DFT results

GGA-PBEsol predicts that CsCl-type PdAl (+1% axial strain in the [111] direction) has a volume of 14.2 Å³ per atom.
HSE12s gives Pd5NiGe4 (Pm) (+1.5% axial strain in the [100] direction) a volume of 15.3 Å³ per atom.
r²SCAN gives In2Ga2Se3S (Fmm2) a lattice constant a of 6.266 Å, a lattice constant b of 11.38 Å, a lattice constant c of 11.44 Å, a density of 5.197 g/cm³ and a mean distance to the nearest neighbour of 2.558 Å.
optB88-vdW predicts that SnWSSe3 (Pm) has a density of states within about 0.2 eV of the Fermi level of 0.253 states/eV per atom.
PET-OMat-S (machine-learned potential) predicts that RhNiPd4 (Amm2) (remark: without LO-TO splitting) has a top optical phonon of 224 cm⁻¹.
HSE predicts that SrMnSb (P4/nmm) (at a pressure of 4.5 GPa) has an elastic constant C13 of 36.51 GPa, an elastic constant C33 of 113.0 GPa, an elastic constant C44 of 28.78 GPa, a largest spin moment on one atom of 4.323 μB, a Poisson's ratio (Hill average) of 0.260 and a longitudinal speed of sound in a polycrystal of 4.405 km/s.
HSE06@PBE gives H6InGaN2F6 (Cm) (+2% biaxial strain parallel to (001)) a calculated smallest direct gap of 6.746 eV.
PET-MAD-S 1.6 (machine-learned potential) gives NbWGe2Si2 (C2/m) (-1.6% biaxial strain parallel to (001)) a volume of 14.4 Å³ per atom.
Stillinger-Weber (force field) gives CdZnTe2 (P-4m2) a volume of 31.1 Å³ per atom.
r2SCAN+SOC predicts that AuBe5-type UNi5 (+4.5% biaxial strain parallel to (111)) has a calculated band gap of 0.00 eV.
r2SCAN+D3(BJ) gives C7H11NO4 (P21) (at a pressure of 4 GPa) a calculated smallest direct gap of 4.841 eV.
rSCAN gives VNb2TiN4 (P3m1) (remark: doubtful: the average over energy may be far from the value at the Fermi level itself, and can even change the other way) a density of states within about 0.2 eV of the Fermi level of 0.487 states/eV per atom.